Simulation summary

With PET-OMat-S (machine-learned potential), we obtain for a (11-20)-oriented Pb3Sn2STe4 surface (R3m, No. 160) (film thickness 8.9 Å) a surface energy σ of 0.2 J/m^2.
Calculations on a neutral missing strontium atom in SrRhGe2Si (I4mm, No. 107) (supercell of 45 atoms) with r2SCAN+SOC yield an electronic DOS in a window of about ±0.4 eV centered on the Fermi energy of 0.386 states/eV per atom.
With DFT-HSE06, we obtain for a slab cut parallel to the (110) plane of PdNiCu4 intermetallic (approximately 9 Å thick) a computed electronic band gap of 0.0 eV.
With MS0, we obtain for a lead-on-molybdenum substitution in B2 MoW (x_Pb = 25%) an electronic DOS in a window of about ±0.4 eV centered on the Fermi energy of 0.831 states/eV per atom.
With DFT-PBEsol, we obtain for the (001) surface plane of chromium germanide CrGe2 (Pnma, No. 62) (film thickness 12.3 Å) a WF of 4.0 eV.
Calculations on Ta3Ti2Ru7 intermetallic (P-3m1, No. 164) with DFT (LDA) yield an electronic DOS in a window of about ±0.4 eV centered on the Fermi energy of 1.125 states/eV per atom.
Calculations on a (001) film of Ag4Cu5 (about 12 Å thick ({531} on the underlying cubic axes)) with DFT-HSE06 yield an electronic DOS in a window of about ±0.2 eV centered on the Fermi energy of 0.235 states/eV per atom.
With DFT (LDA), we obtain for a magnesium-on-indium substitution in indium gallium aluminum nitride InGaAl2N4 (P-42c, No. 112) (1 out of 4) (remark: doubtful: it includes the strain energy of another functional's geometry) a substitution energy of 0.3 eV.
With r2SCAN+D3(BJ)-ATM, we obtain for a (100)-oriented Ag2GeSSe2 surface (Cmc21, No. 36) (film thickness 18.2 Å) a surface energy σ of 0.2 J/m^2.
Calculations on a (001)-oriented Ti2BN surface (Cmcm, No. 63) (film thickness 7.5 Å) with PET-MAD-S 1.6 (machine-learned potential) yield a surface energy σ of 3.3 J/m^2.
With DFT-PBEsol, we obtain for the (100) surface plane of gadolinium cobalt boride GdCo2B2 (I4/mmm, No. 139) (film thickness 8.8 Å) a mean nearest-neighbor separation of 2.112 angstrom, a geometric slab thickness excluding atomic radii of 7.026 angstrom and a minimum atomic pair distance r_min of 1.886 angstrom.
Calculations on the (100) surface of TaNbIn (I4mm) (5.2 Å film) with DFT-HSE06 yield an electronic DOS in a window of about ±0.2 eV centered on the Fermi energy of 0.576 states/eV per atom.
With optPBE-vdW, we obtain for a phosphorus-on-carbon substitution in trigonal Ti2C (R-3m, No. 166) (1 out of 12) an electronic DOS in a window of about ±0.4 eV centered on the Fermi energy of 0.696 states/eV per atom.
With DFT-r2SCAN, we obtain for a neutral missing antimony atom (site 4 of 4) in iron nickel antimonide FeNiSb6 (C2/m, No. 12) (vs. pure elements, 32 atoms/cell) a ΔEf of 2.8 eV.
Calculations on the yttrium nickel phosphide YNiP2 (I-4m2, No. 119) with DFT-HSE06 yield an electronic DOS in a window of about ±0.4 eV centered on the Fermi energy of 0.252 states/eV per atom.
With AM05, we obtain for the (11-20) surface plane of rubidium oxide Rb2O (R-3m, No. 166) (film thickness 6.3 Å) (remark: doubtful: the cells may differ in a second way, such as a distortion that only some of them made, so their differences needn't come from the stated change) a surface energy σ of 0.2 J/m^2.
With HISS+SOC, we obtain for a slab cut parallel to the (010) plane of lithium lead oxide Li2PbO3 (about 14 Å thick, with chromium in place of the outermost lead) a computed lowest direct band-gap energy E_dir of 2.915 eV.
With MACE-MPA-0 (machine-learned potential), we obtain for Hf6Nb6SnSi3 (R-3) a Hill-averaged shear modulus GH of 72.79 GPa, an aggregate Young's modulus Y (VRH) of 188.3 GPa, an elastic constant C11 of 238.0 GPa, an elastic constant C12 of 97.19 GPa, an elastic constant C13 of 111.6 GPa and an elastic constant C33 of 253.3 GPa.
Calculations on the barium strontium tin oxide BaSrSn2O4 (Pmm2, No. 25) with MS0 yield a computed electronic band gap of 1.3 eV.
Calculations on a neutral missing selenium atom (site 1 of 5) in hafnium zirconium selenide HfZr4Se10 (C2/m, No. 12) (supercell of 30 atoms) with optB88-vdW (remark: doubtful) yield a total spin magnetic moment of the cell of 0.289 Bohr magnetons and a largest on-site spin moment of 0.035 Bohr magnetons.
Calculations on a gold-on-copper substitution in strontium copper oxide SrCu2O3 (Cmmm, No. 65) (1 out of 12) with MS-PBEl (remark: doubtful: it includes the strain energy of another functional's geometry) yield a substitution energy of 1.5 eV.
Calculations on a nitrogen-on-oxygen substitution (3-fold site) in Na2Te2O7 (Imma, No. 74) (1 out of 28) with DFT-HSE06 yield a computed widest gap in the density of states around EF of 2.588 eV, a computed energy separation between the highest filled and lowest empty states of 2.588 eV, a total spin magnetic moment of the cell of 1 Bohr magnetons and a largest on-site spin moment of 0.600 Bohr magnetons.
Calculations on the cobalt silicide CoSi31 (R3, No. 146) (small pair separation) with r2SCAN+rVV10 (remark: doubtful: the moment doesn't fit the electron count, so bands are partly filled on this k-mesh) yield a computed energy separation between the highest filled and lowest empty states of 0.000 eV.
With DFT-HSE06, we obtain for a neutral calcium-on-platinum antisite defect in calcium ruthenium platinum silicide CaRuPtSi2 (I-4m2, No. 119) (supercell of 25 atoms) an electronic DOS in a window of about ±0.4 eV centered on the Fermi energy of 0.324 states/eV per atom.